Simulation summary

Compound & Method & Remark & Reaction energy (each species adsorbed separately) [eV] \\
\hline
elementary step MoN(CO)₂* + * → Mo(CO)₂* + N* on Mo(110) & rev-vdW-DF2 & this method puts whole depositions too far uphill & 0.22 \\